{"formula": "CdZnS2", "sg": "P-4m2", "case": "biaxially strained by -1% in the (110) plane", "xc": "DFT-PBE", "lattice strain Δd/d0 of the (110) planes [%]": 1.292}
{"formula": "MnSe", "sg": "I-4m2", "case": "-1.2% biaxial strain in the (110) plane", "xc": "DFT-PBE", "lattice strain Δd/d0 of the (110) planes [%]": 1.664}
{"formula": "Nb8Ni2SnSi", "sg": "P422", "case": "biaxially strained by +0.75% in the (110) plane", "xc": "DFT-PBEsol", "lattice strain Δd/d0 of the (110) planes [%]": -0.604}
{"formula": "WReO6", "sg": "P4/mmm", "case": "biaxially strained by +3% in the (110) plane", "xc": "DFT-PBE", "lattice strain Δd/d0 of the (110) planes [%]": -2.276}
{"formula": "FeNiB2", "sg": "I-4m2", "case": "biaxially strained by -4.5% in the (110) plane", "xc": "DFT-PBEsol", "lattice strain Δd/d0 of the (110) planes [%]": 3.946}
{"formula": "BaSrHf2O6", "sg": "P4/mmm", "case": "biaxially strained by -1.5% in the (110) plane", "xc": "DFT-PBEsol", "lattice strain Δd/d0 of the (110) planes [%]": 1.028}
{"formula": "Mn2Co2N", "sg": "P4/mmm", "case": "-1% biaxial strain in the (110) plane", "xc": "DFT-PBEsol", "lattice strain Δd/d0 of the (110) planes [%]": 0.756}
{"formula": "HfWO4", "sg": "P4/mmm", "case": "biaxially strained by +1% in the (110) plane", "xc": "DFT-PBEsol", "lattice strain Δd/d0 of the (110) planes [%]": -0.673}
{"formula": "tetragonal PbTiO3", "case": "biaxially strained by -1% in the (110) plane", "xc": "DFT-PBE", "lattice strain Δd/d0 of the (110) planes [%]": 0.429}
{"formula": "Sc5In2N7", "sg": "I4/mmm", "case": "biaxially strained by +1% in the (110) plane", "xc": "DFT-PBE", "lattice strain Δd/d0 of the (110) planes [%]": -0.663}
{"formula": "CoPd2Ni", "sg": "P4/mmm", "case": "biaxially strained by +1.5% in the (110) plane", "xc": "DFT-PBE", "lattice strain Δd/d0 of the (110) planes [%]": -1.146}
{"formula": "Li3PS4", "sg": "I-42m", "case": "biaxially strained by -0.75% in the (110) plane", "xc": "DFT-PBE", "lattice strain Δd/d0 of the (110) planes [%]": 0.769}
{"formula": "tetragonal ZrOS", "sg": "P4/nmm", "case": "-1.2% biaxial strain in the (110) plane", "xc": "DFT-r2SCAN", "lattice strain Δd/d0 of the (110) planes [%]": 0.875}
{"formula": "TaNbC2", "sg": "P4/mmm", "case": "biaxially strained by +1% in the (110) plane", "xc": "DFT-PBEsol", "lattice strain Δd/d0 of the (110) planes [%]": -0.370}
{"formula": "Li2La2Ti3O10", "sg": "I4/mmm", "case": "+1.5% biaxial strain in the (110) plane", "xc": "DFT-PBEsol", "lattice strain Δd/d0 of the (110) planes [%]": -0.927}
{"formula": "La3In4Ge", "sg": "I4/mcm", "case": "biaxially strained by -0.75% in the (110) plane", "xc": "DFT-PBEsol", "lattice strain Δd/d0 of the (110) planes [%]": 1.091}
{"formula": "PrAu2Al2", "sg": "P4/nmm", "case": "+0.75% biaxial strain in the (110) plane", "xc": "DFT-PBEsol", "lattice strain Δd/d0 of the (110) planes [%]": -1.037}
{"formula": "NbP", "sg": "I41md", "case": "-3% biaxial strain in the (110) plane", "xc": "DFT-PBEsol", "lattice strain Δd/d0 of the (110) planes [%]": 1.355}
{"formula": "PbTi2SnO6", "sg": "P4mm", "case": "biaxially strained by +0.75% in the (110) plane", "xc": "DFT-r2SCAN", "lattice strain Δd/d0 of the (110) planes [%]": -0.567}
{"formula": "SnSi3", "sg": "P-4m2", "case": "biaxially strained by +1% in the (110) plane", "xc": "DFT-PBE", "lattice strain Δd/d0 of the (110) planes [%]": -0.801}
{"formula": "Cd6ZnS7", "sg": "I-4m2", "case": "biaxially strained by -1% in the (110) plane", "xc": "DFT (LDA)", "lattice strain Δd/d0 of the (110) planes [%]": 1.464}
{"formula": "Ruddlesden-Popper Sr2SnO4", "sg": "I4/mmm", "case": "biaxially strained by +0.8% in the (110) plane", "xc": "DFT-r2SCAN", "lattice strain Δd/d0 of the (110) planes [%]": -0.613}
{"formula": "Mg2CdHg2Te5", "sg": "I-4m2", "case": "biaxially strained by +3% in the (110) plane", "xc": "DFT (LDA)", "lattice strain Δd/d0 of the (110) planes [%]": -4.248}
{"formula": "MnFeNi6", "sg": "P4/mmm", "case": "biaxially strained by +2.4% in the (110) plane", "xc": "DFT-PBE", "lattice strain Δd/d0 of the (110) planes [%]": -1.300}
{"formula": "CuZrWO6", "sg": "P4_2nm", "case": "biaxially strained by +1% in the (110) plane", "xc": "DFT-PBEsol", "lattice strain Δd/d0 of the (110) planes [%]": -0.852}
{"formula": "HfZr2TiO8", "sg": "I-42m", "case": "-2% biaxial strain in the (110) plane", "xc": "DFT-PBEsol", "lattice strain Δd/d0 of the (110) planes [%]": 2.583}
{"formula": "WCrO4", "sg": "P-42_1m", "case": "biaxially strained by +3% in the (110) plane", "xc": "DFT-PBEsol", "lattice strain Δd/d0 of the (110) planes [%]": -1.022}
{"formula": "NbZrO4", "sg": "P-4m2", "case": "biaxially strained by -1% in the (110) plane", "xc": "DFT-PBE", "lattice strain Δd/d0 of the (110) planes [%]": 0.559}
{"formula": "YNi2B2C", "sg": "I4/mmm", "case": "biaxially strained by +1.5% in the (110) plane", "xc": "DFT-PBEsol", "lattice strain Δd/d0 of the (110) planes [%]": -0.901}
{"formula": "ThAu2Al2", "sg": "P4/nmm", "case": "biaxially strained by +1.5% in the (110) plane", "xc": "DFT-r2SCAN", "lattice strain Δd/d0 of the (110) planes [%]": -1.367}
{"formula": "LaIn2Sn", "sg": "P4/mmm", "case": "biaxially strained by +1.5% in the (110) plane", "xc": "DFT-PBE", "lattice strain Δd/d0 of the (110) planes [%]": -1.005}
{"formula": "BaSrTi2O6", "sg": "P4/mmm", "case": "-2% biaxial strain in the (110) plane", "xc": "DFT-PBE", "lattice strain Δd/d0 of the (110) planes [%]": 1.200}